Simulation summary

PBEsol predicts that C6NbTi5 (P-3m1, trigonal) has a ΔE_f of -0.89 eV atom⁻¹.